compound & space group & system & method & remark & result \\
\hline
(111) surface of iridium with 25% of its fcc hollows occupied by oxygen in a 2×2 superstructure & - & N atom (bonded to 2 C and Hf; N-C 1.45 Å, N-Hf 2.09 Å) of intact adsorbed HfCp(NMe2)3, coverage 0.98 per nm² & r2SCAN ΔSCF on r2SCAN+rVV10 geometries & not checked against measurements & initial-state part of the N 1s shift (relative to N bonded to 2 C and Hf in gaseous HfCp(NMe2)3, after adding the adsorbate-free surface's work function) 1.75 eV \\
clean (100)-oriented TiN surface & - & N atom (bonded to 2 C and Zr) of intact adsorbed Zr(NMe2)4, coverage 0.86 per nm² & r2SCAN ΔSCF on r2SCAN+rVV10 geometries & not checked against measurements & initial-state part of the N 1s shift (relative to N bonded to 2 C and Zr in gaseous Zr(NMe2)4, after adding the adsorbate-free surface's work function) 0.07 eV \\
C & Fd-3m & interstitial N, charge +1, atom: N with 3 C at 1.26 to 1.40 Å, part of the defect & r2SCAN ΔSCF & such values missed their lab check & initial-state part of the N 1s shift (relative to N on C's site at charge +1) -4.24 eV \\
pristine Si0.5Ge0.5(100) with buckled dimers in a p(2×2) arrangement & - & N atom (bonded to 2 C, and to Si of the surface) of intact adsorbed pyridine, coverage 0.82 per nm² & r2SCAN ΔSCF on r2SCAN+rVV10 geometries & not checked against measurements; one random arrangement of the alloy & initial-state part of the N 1s shift (relative to N bonded to 2 C in gaseous pyridine) 3.50 eV \\